Computed values

formula & symmetry & system & method & result \\
\hline
TaW intermetallic & Cmmm, #65 & (100) face, 9.6 Å film & r2SCAN & surface energy 3.71 J/m² \\
tantalum tungsten sulfide TaWS$_{4}$ & P$\bar{6}$m2, #187 & La substitutional on Ta ($\mathrm{La_{Ta}}$), 1 in 4 & rev-vdW-DF2 & density of states within about 0.4 eV of the Fermi level 0.295 states/eV per atom \\